According to r²SCAN molecular dynamics, a knocked-on nitrogen atom in GaN [P63mc] (wurtzite, PKA bonded to 4 Ga, 192-atom supercell at 0 K, recoil direction [0.19 0.81 -1 0.17], 14° from the direction to a bonded neighbor, impact parameter 0.5 Å with the Ga atom 1.9 Å ahead, single trajectory at a PKA energy of 20.6 eV) has a total number of atoms left in interstitial, off-lattice or antisite positions of 2, a number of replacement atoms (excluding antisites) of 0.00 and a final distance of the primary recoil atom from its original lattice site of 1.7 Å.